DFT results

Calculations on CaMg2Ni2 in I4/mmm, no. 139 with rMS-RPBEl yield a cell volume per atom of 19.6 Å³/atom.
With r2SCAN, we obtain for HgAl4As4Se in R3m, no. 160 a lowest zone-center optical phonon frequency (negative if imaginary) of 24.68 cm^-1.
Calculations on Si2GeC in C2/m, no. 12 with GFN1-xTB (tight binding) yield a density of electronic states g(E) within roughly 0.4 eV on either side of the Fermi level of 0.113 states/eV per atom, a highest Γ-point phonon frequency of the simulation cell of 649.2 cm^-1 and an enthalpy of mixing ΔH_mix from the C2/m end members SiGe and SiC of 89.08 meV atom⁻¹.
Calculations on Pb3SnSe4 in P4/mmm with MS-B86bl yield a computed electronic band gap of 0.00 eV.
With r2SCAN, we obtain for K3AlP2 in Ibam (+2.4% biaxial strain in the (001) plane) (remark: doubtful) an average ε∞ of 5.295 and an isotropically averaged refractive index n(λ → ∞) of 2.301.
With PET-MAD-S 1.6 (machine-learned potential), we obtain for KTlSeS in Ima2, no. 46 (+1.5% uniaxial strain parallel to [010]) a cell volume per atom of 28.3 Å³/atom.
With PBEsol, we obtain for Ge3Sn3C2 in R3m, no. 160 a formation energy per atom of 0.44 eV atom⁻¹.
Calculations on HgIn4Sb4S in R3m, no. 160 (+2% uniaxial strain parallel to [1-100]) with PBEsol yield a lowest zone-center optical phonon frequency (negative if imaginary) of 15.92 cm^-1.